{"formula": "TlCu3S2", "sg": "P-3m1", "xc": "DFT (PBEsol)", "remark": "without LO-TO splitting", "maximum zone-center phonon frequency (no LO-TO splitting) [cm^-1]": 434}
{"formula": "ordered Mg₀.₈Zn₀.₂S₀.₆Se₀.₄", "sg": "R3m, no. 160", "case": "under biaxial strain of +0.5% in the (0001) plane", "xc": "DFT (r2SCAN)", "remark": "without LO-TO splitting", "maximum zone-center phonon frequency (no LO-TO splitting) [cm^-1]": 399}
{"formula": "Rb₄HClBr₂", "sg": "P2/m, no. 10", "xc": "MACE-MPA-0 (machine-learned potential)", "remark": "without LO-TO splitting", "maximum zone-center phonon frequency (no LO-TO splitting) [cm^-1]": 492}
{"formula": "NaAlBiH", "sg": "P63mc", "xc": "hybrid DFT (HSE06)", "remark": "without LO-TO splitting", "maximum zone-center phonon frequency (no LO-TO splitting) [cm^-1]": 1660}